DD-RSH-CAM run on argutite (GeO2), Ti interstitial (Ti_i) finished: distance from the Ti atom to its nearest neighbour, O (charge +4) = 1.77 Å, distance from the Ti atom to its nearest neighbour, O (charge +3) = 1.86 Å, distance from the Ti atom to its nearest neighbour, O (charge +2) = 1.82 Å, distance from the Ti atom to its nearest neighbour, O (charge +1) = 1.87 Å